crystal & space group & case & functional & result \\
\hline
BaSn2O4H2 & P2_1/m & - & r2SCAN+rVV10 & mean on site force constant (Ba) 95 N/m; mean on site force constant (Sn) 242 N/m; mean on site force constant (O) 257 N/m; mean on site force constant (H) 255 N/m \\
InTe & R-3m & p-type carriers & HSE06+SOC & Seebeck coefficient at 900 K (doping 1e+18 per cm³) 443 μV/K; Seebeck coefficient at 900 K (doping 1e+19 per cm³) 315 μV/K; Seebeck coefficient at 900 K (doping 1e+20 per cm³) 143 μV/K \\